Calculated properties

compound & symmetry & case & functional & remark & result \\
\hline
Bi(N3)3 & P-1 & (100) surface & band alignment in G0W0 (on r²SCAN's bands) & - & ionisation energy by G0W0 7.73 eV; electron affinity by G0W0 3.78 eV \\
L12 ScGa3 & Pm-3m & - & r2SCAN & - & bulk modulus 83 GPa \\
AgIn$_3$P$_2$Te$_2$ & P$\bar{4}$m2, no. 115 & V$_\text{Ag}^{0}$ center, Ag-rich & r²SCAN+rVV10 & - & formation energy 0.2 eV \\
B$_4$C & Cm, no. 8 & Zn$_\text{i}$ center & the study of a defect in DD-RSH-CAM (with r²SCAN's lattice and size correction) & - & defect's acceptor level by DD-RSH-CAM, above the valence-band top 3.54 eV \\
(01$\bar{1}$2)-oriented NaSr$_2$Ta$_3$O$_9$ surface & P$\bar{3}$m1, no. 164 & - & r2SCAN & - & adsorption energy of F by r2SCAN -2.89 eV \\
LiSCN & Pnma, no. 62 & - & r2SCAN & - & bulk modulus 23 GPa \\
sigma-Nb$_2$Al & - & - & r2SCAN & - & magnetic moment 0.0 μB/atom \\
InV3O9 & C2/c & (10-1) surface & r²SCAN+rVV10 & about 1.0 eV less on a face of like energy & semilocal electron affinity 6.52 eV; semilocal ionisation energy 9.57 eV \\
MoCrC & P2$_1$/c, no. 14 & - & PBEsol & - & magnetic moment 0.0 μB/atom \\
SrMnO$_3$ & Pm$\bar{3}$m, no. 221 & - & r2SCAN & - & formation energy -2.6 eV/atom \\
Tl$_2$Se$_2$S & P2$_1$/c, no. 14 & - & r²SCAN+rVV10 & - & shear modulus 10 GPa; Young's modulus 25 GPa \\
Y2Co3Ge5 & Ibam & - & r2SCAN & - & elongation of the equilibrium shape 1.17; flatness of the equilibrium shape 1.05; share of the equilibrium shape on its main form of face 29 %; mean surface energy of the equilibrium shape 1.291 J/m²; formation energy of a 5 nm particle -0.365 eV per atom; sphericity of the equilibrium shape 0.94 \\
La4YSi2B8 & P4/mbm & - & r2SCAN & - & volume 16 Å³/atom \\
(10$\bar{1}$4)-oriented Sc$_2$SiS surface & R$\bar{3}$m, no. 166 & - & RPBE & - & adsorption energy of N by RPBE -0.82 eV \\
AgIn$_3$Sb$_2$Te$_2$ & P$\bar{4}$m2, no. 115 & - & HSE06 & - & calculated band gap 0.4 eV \\
corundum-type In$_2$O$_3$ & - & carriers: electrons & full matrix elements in PBEsol, on HSE06's bands & - & electron mobility from full matrix elements 480 cm²/(V s) \\